DFT results

SiC in No. 186, single-layer Shockley stacking fault, (4,2) in Zhdanov's notation, in the (0001) plane, 6H polytype, Zhdanov symbol read towards the Si-terminated face, in-plane biaxial strain of −2% (compressive) by LDA on r2SCAN geometries → electron potential-energy step across the fault, towards the cation face 0.000 eV
InAs in No. 186, growth-type intrinsic stacking fault (I1) on (0001) by PBEsol on r2SCAN geometries → electron potential-energy step across the fault, towards the cation face -0.008 eV